We ran HSE06 on r2SCAN geometries on an In atom (bonded to 6 O at 2.14 to 2.28 Å) in amorphous In-Ga-Zn-O (In:Ga:Zn = 4:1:1) (non-defective cell, melt-quench realization 4) (remark: such values missed their lab check, which had only other elements; a learned potential made the glass; the sign means little, as η is near 1) and found that its indium-115 quadrupolar coupling C_Q is -167 MHz.
When an In atom (bonded to 6 O at 2.10 to 2.26 Å) in amorphous In-Ga-Zn-O (In:Ga:Zn = 10:1:1) (non-defective cell, melt-quench realization 2) is calculated with r2SCAN (remark: such values missed their lab check, which had only other elements; a learned potential made the glass), the indium-115 quadrupolar coupling C_Q is -125 MHz and the quadrupolar asymmetry parameter η_Q is 0.62.
We ran r2SCAN with semicore states on an In atom (bonded to 6 O at 2.07 to 2.57 Å) in low-density amorphous InGaZnO4 (4.75 g/cm³) (non-defective cell, melt-quench realization 7) (remark: such values missed their lab check, which had only other elements; a learned potential made the glass) and found that its indium-115 quadrupolar coupling C_Q is 248 MHz.
When an In atom (neighbours O at 2.12, 2.12, 2.14, 2.16, 2.29 and 2.36 Å; nearest metal Ga at 3.05 Å; 3.98 Å from the defect) at an O vacancy (charge +2; the missing O was bonded to 2 In and 2 Ga; nearest metals In at 2.2 Å, Ga at 2.4 Å, In at 2.5 Å, Ga at 2.6 Å and Ga at 3.4 Å) in amorphous InGaO_x (In/Ga = 3/1) is calculated with HSE06 on r2SCAN geometries (remark: such values missed their lab check, which had only other elements; a learned potential made the glass; includes a lasting rearrangement of the glass), the indium-115 quadrupolar coupling C_Q is -173 MHz and the quadrupolar asymmetry parameter η_Q is 0.88.